First-principles data

Q: What does LAK on r2SCAN geometries give for an O atom (bonded to 3 In; 2.79 Å from the defect) at an O vacancy holding one H (charge +1; as H on metal; the missing O was bonded to 2 In and 1 Ga; nearest metals In at 2.0 Å, Ga at 2.0 Å, In at 2.1 Å, Ga at 3.0 Å and In at 3.5 Å) in low-density a-InGaZnO₄ model with ρ = 5.24 g·cm⁻³ (remark: such values missed their lab check; a learned potential made the glass)?
A: The ¹⁷O quadrupolar coupling constant C_Q is 4.27 MHz.

Q: What does optB86b-vdW on r2SCAN geometries give for a Cu interstitial in Ta₂N (P3̄1m, no. 162) (remark: not checked against measurements)?
A: The impurity formation energy of Cu with μ_Cu = E_bulk(Cu) is 4.21 eV.

Task: estimate the transition-state theory on HSE06-D3(BJ)//r2SCAN+rVV10 result for the reaction O-H* + RuO4 → O-RuO3(OH)* at a full inhibitor layer of (dimethylamino)trimethylsilane (bound by SiMe3(NMe2) + H* → SiC3H9* + C2H7N; 2.8 per nm²) on non-crystalline SiO₂ with 4.1 surface OH groups per square nanometer (1.45 nm² cell, gas at 10 Pa) (remark: not checked against measurements; one patch of a glass that a learned potential made; the slab has a lower form; with estimated vibrations).
Answer: log10(k/s⁻¹) from the adsorbed state at 250 °C -7.5

Task: estimate the r2SCAN+rVV10 result for the band of the O-H stretch of OH bonded to Hf (one mode per cell) at the reacting site before the step O-H* + SiMe3Cl → O-SiMe3* + HCl on hydroxylated monoclinic HfO₂(1̄11) with terminal and bridging OH densities of 2.3 and 2.3 nm⁻² respectively (1.3 nm² cell) (remark: not checked against measurements).
Answer: per-cell infrared absorption intensity for light polarized normal to the surface 13 km/mol

Q: What does r2SCAN molecular dynamics give for the recoil ejection of SiH3 from the surface of Si(110), with one H on each top Si atom, then modified (added H: 4.8 per nm²) (kick along the outward normal to the group SiH3 as a whole, which has 1 Si-Si bond to the surface and whose Si lies 0.97 Å below the highest atom, 1.25 nm² cell at 0 K, one trajectory after a recoil of 4.104 eV)?
A: The normal component of the SiH₃ kinetic energy after 11.73 fs is 3.39 eV, the normal component of the SiH₃ kinetic energy after 21.92 fs is 2.54 eV, the normal component of the SiH₃ kinetic energy after 37.24 fs is 1.56 eV, the normal component of the SiH₃ kinetic energy after 55.31 fs is 0.83 eV and the normal component of the SiH₃ kinetic energy after 79.51 fs is 0.44 eV.

Task: estimate the r2SCAN with HSE06 band edges result for a Ta interstitial in ordered Sc₀.₁₂₅Al₀.₈₇₅N (Cm, no. 8) (an ordered alloy) (remark: a lower state may be missing).
Answer: most positive stable charge state 5 e and minimum stable charge state -2 e

Task: estimate the DD-PBE0 result for N occupying the oxygen site in amorphous 5:1:3 In-Ga-Zn oxide (remark: a learned potential made the glass; not checked against measurements, and a related check on crystals missed; a single hole may be bound too weakly).
Answer: standard deviation over sites of the Fermi level at which charge states +1 and 0 have equal formation energy 0.37 eV, standard deviation over sites of the Fermi level at which charge states 0 and -1 have equal formation energy 0.49 eV, width (standard deviation) of the distribution over sites of VBM-referenced (+1/0) transition levels 0.33 eV and width (standard deviation) of the distribution over sites of VBM-referenced (0/-1) transition levels 0.49 eV

Task: estimate the r2SCAN+rVV10//rev-vdW-DF2 result for MoN(PF₃)₂* on the Mo/N-terminated β-Mo₂N(001) surface (remark: the same calculation in rev-vdW-DF2 missed its lab check).
Answer: ΔE_form, energy zero set by solid Mo and HF, PH₃, NH₃ and H₂ gases -5.09 eV

Task: estimate the harmonic transition-state theory on rev-vdW-DF2 result for the reaction CH3NC(CH3)O* + O* → CH3C(O)NCH2* + OH* on Ru(10-15) (remark: this method missed its lab check on barriers).
Answer: log10 of the forward rate constant in site⁻¹ s⁻¹ at 200 °C and unit coverages -4.6, log10 of the forward rate constant in site⁻¹ s⁻¹ at 300 °C and unit coverages -1.7, log10 of the forward rate constant in site⁻¹ s⁻¹ at 400 °C and unit coverages 0.4 and log10 of the reverse rate constant in s⁻¹ at 300 °C, per site at unit coverages 1.0

Task: estimate the r2SCAN+rVV10//rev-vdW-DF2 result for the reaction 3 [MoF5]2(g) → Mo(s) + 5 MoF6(g) (remark: this method missed its lab check, putting depositions too far uphill).
Answer: electronic energy of reaction 1.46 eV, free energy change of the reaction at 200 °C, 1 bar of each gas 0.62 eV, free energy change of the reaction at 300 °C, 1 bar of each gas 0.47 eV and free energy change of the reaction at 400 °C, 1 bar of each gas 0.33 eV

Q: What does PBE0-D3(BJ) give for the gas-phase reaction Zr(NEtMe)4 → ZrH(NEtMe)3 + MeN=CHMe (remark: not checked against measurements)?
A: The 298 K reaction enthalpy is 170.9 kJ mol⁻¹ and the ΔS_rxn at 298 K and 1 bar is 165 J/(mol K).

Task: estimate the B2GP-PLYP-D3(BJ)//ωB97X-D3(BJ) result for gaseous OsI3 (name: osmium triiodide).
Answer: Eel(S = 5/2) − Eel(S = 3/2) 0.44 eV and Eel(doublet) − Eel(quartet) 0.49 eV

Q: What does LAK + Boltzmann transport with a constant mean free path give for In₂RhBa (Cmcm, no. 63) (r2SCAN structure, axes a < c < b) (remark: not checked against measurements)?
A: The transverse orbital magnetoresistance Δρ/ρ at Bλ = 100 T nm (averaged over three axes) is 2.5 %, the transverse orbital magnetoresistance Δρ/ρ at Bλ = 1000 T nm (averaged over three axes) is 56 %, the ordinary (orbital) longitudinal magnetoresistance averaged over three axes at a field–mean-free-path product of 100 T nm is 1.0 % and the ordinary (orbital) longitudinal magnetoresistance averaged over three axes at a field–mean-free-path product of 1000 T nm is 14 %.

Task: estimate the rev-vdW-DF2 result for Pt-site Os in free-standing 1T-PtSe₂ single layer (remark: such values missed their lab check).
Answer: (+1/0) thermodynamic transition level above the valence band edge 0.02 eV, (+1/0) thermodynamic transition level below the conduction band edge 1.28 eV, absolute (+1/0) transition level (vacuum level = 0) -5.84 eV, (0/-1) thermodynamic transition level above the valence band edge 0.95 eV, (0/-1) thermodynamic transition level below the conduction band edge 0.36 eV and absolute (0/-1) transition level (vacuum level = 0) -4.91 eV

Task: estimate the PBEsol + Landauer transport result for Ag at the Σ5 (210)[001] symmetric tilt grain boundary in fcc Ir (substituting for Ir, 6.05 solute atoms per nm²) (remark: the same calculation in r2SCAN missed its lab check on pure metals' clean boundaries; may not be converged).
Answer: impurity-induced excess boundary resistance (resistance × area) 0.356 fΩ m², resistance-area product 0.804 fΩ m², ⟨R⟩, average electron reflection probability 62.4 % and Landauer conductance per unit area 0.7768 ×10¹⁵ S/m²

Q: What does HSE06 on r2SCAN+rVV10 geometries give for layered hexagonal (held flat) AlN with Ga on 66.7% of the cation sites (stress-free, one quasi-random Ga32Al16N48 cell) (remark: not checked against measurements)?
A: The VBM position with the wurtzite VBM as zero, anion-aligned is 0.78 eV and the conduction band edge position relative to the wurtzite conduction band edge, aligned at the anions is 0.07 eV.

Task: estimate the optB88-vdW//rev-vdW-DF2 result for SiH₃N(CH₃)₂ adsorbed on the Si-terminated (101̄1) surface of hexagonal MoSi₂ (remark: the same calculation in rev-vdW-DF2 missed its lab check).
Answer: adsorption energy, with more negative values meaning stronger binding -0.76 eV and formation energy referenced to gas-phase CH₄, NH₃, SiH₄ and H₂ 0.82 eV

Task: estimate the ωB97M-V/SMD//B3LYP-D4 result for the third transition state in the aqueous cleavage of the Si-O bond of Si(OSiH3)2Cl-OSiH3 (a cluster model of SiO2) by HF with H3O⁺ (3 further explicit waters, etchant at 1 mol/L, its parts already together, associative path; at this point: Si-O breaks).
Answer: Si-O WBO (bond to leaving group) 0.21, intrinsic atomic orbital partial charge on the central silicon atom 1.80 e and q_IAO(leaving O) -0.85 e

Q: What does r2SCAN + Boltzmann transport with a constant mean free path give for SnPtCa (Pnma, no. 62) (r2SCAN structure, axes b < a < c) (remark: not checked against measurements)?
A: The transverse orbital magnetoresistance Δρ/ρ at Bλ = 100 T nm (averaged over three axes) is 1.9 %, the transverse orbital magnetoresistance Δρ/ρ at Bλ = 1000 T nm (averaged over three axes) is 39 %, the ordinary (orbital) longitudinal magnetoresistance averaged over three axes at a field–mean-free-path product of 100 T nm is 0.96 % and the ordinary (orbital) longitudinal magnetoresistance averaged over three axes at a field–mean-free-path product of 1000 T nm is 16 %.